First-principles data

Co4Ni3Pt8 [I4/mmm], (1015) surface / PET-MAD, on structures that it relaxed and DFT didn't (remark: on (1 0 15), O next to Co and Pt, H to Pt) / energy of H2O's fragments side by side by a learned potential, which relaxed the structures -0.25 eV